DFT results

Q: What does HSE06 give for Mn2VO4 in P1?
A: The calculated VBM–CBM gap is 1.22 eV.